Simulation summary

With r2SCAN+rVV10, we obtain for HfGe₄Bi₅ (Pmm2) a theoretical density of 9.77 g/cc, an energy above the lowest-energy combination of other phases of 181 meV atom⁻¹, a cohesive energy (E_coh) of 3.54 eV atom⁻¹ and a DOS at EF of 0.42 per eV per atom.
With r2SCAN+U, we obtain for Ir₂CoNiO₆ (P1) a theoretical density of 9.44 g/cc and an energy above the lowest-energy combination of other phases of 125 meV atom⁻¹.
With r2SCAN meta-GGA, we obtain for Sc₂MgS₄ (C2/m) a theoretical density of 2.79 g/cc and a cohesive energy (E_coh) of 5.13 eV atom⁻¹.
With r2SCAN meta-GGA, we obtain for Al₄SiC₂ (R3̄m) a theoretical density of 2.87 g/cc, an energy above the lowest-energy combination of other phases of 94 meV atom⁻¹, a cohesive energy (E_coh) of 4.96 eV atom⁻¹ and a DOS at EF of 0.19 per eV per atom.
Calculations on Hf₃O₄ (P2₁) with r2SCAN meta-GGA yield a theoretical density of 10.99 g/cc, an energy above the lowest-energy combination of other phases of 75 meV atom⁻¹, a cohesive energy (E_coh) of 7.54 eV atom⁻¹ and a DOS at EF of 0.07 per eV per atom.
Calculations on Ni₂Y₂S₅ (Pnma) with r2SCAN+rVV10 yield a theoretical density of 4.72 g/cc, an energy above the lowest-energy combination of other phases of 76 meV atom⁻¹ and a cohesive energy (E_coh) of 5.26 eV atom⁻¹.
With r2SCAN meta-GGA, we obtain for Ti5Mn4 (I4/mmm) (no spin) a theoretical density of 6.24 g/cc, a cohesive energy (E_coh) of 4.08 eV atom⁻¹ and a DOS at EF of 0.961 per eV per atom.
With r2SCAN meta-GGA, we obtain for Ir₅Mo₄Ge (P2₁/m) a theoretical density of 16.02 g/cc, an energy above the lowest-energy combination of other phases of 81 meV atom⁻¹, a cohesive energy (E_coh) of 6.46 eV atom⁻¹ and a DOS at EF of 0.53 per eV per atom.